First-principles data

monoclinic ZrTe3 (No. 11) by r2SCAN+D4 -> elongation of the equilibrium crystal shape 2.04, equilibrium morphology flatness 1.75, proportion of the equilibrium particle surface occupied by the dominant facet type 45 %, weighted surface energy of the Wulff shape 0.27 J m-2, formation energy of a 5 nm nanoparticle -0.753 eV per atom, degree of sphericity of the equilibrium crystal habit 0.77
tetragonal CaNdTe2 (No. 123) by r2SCAN+rVV10 -> elongation of the equilibrium crystal shape 1.02, equilibrium morphology flatness 1, weighted surface energy of the Wulff shape 0.53 J m-2, formation energy of a 5 nm nanoparticle -1.630 eV per atom, degree of sphericity of the equilibrium crystal habit 0.81
Y4As3Se (I4/mmm) by r2SCAN+rVV10 -> elongation of the equilibrium crystal shape 1.04, equilibrium morphology flatness 1, weighted surface energy of the Wulff shape 0.868 J m-2, formation energy of a 5 nm nanoparticle -1.750 eV per atom, degree of sphericity of the equilibrium crystal habit 0.81
GdPd (Cmcm) by r²SCAN -> elongation of the equilibrium crystal shape 1.1, equilibrium morphology flatness 1, proportion of the equilibrium particle surface occupied by the dominant facet type 47.7 %, weighted surface energy of the Wulff shape 1.07 J m-2, formation energy of a 5 nm nanoparticle -0.650 eV per atom, degree of sphericity of the equilibrium crystal habit 0.91